| Crystal | Case | Method | Remark | Minimum C–Sb interatomic distance in charge state +1 [Å] | Displacement of C from the lattice site in charge state +1 [Å] |
|---|---|---|---|---|---|
| zinc-blende InSb | substitutional carbon impurity at the indium site | HSE06 | this charge state isn't settled | 2.31 | 0.05 |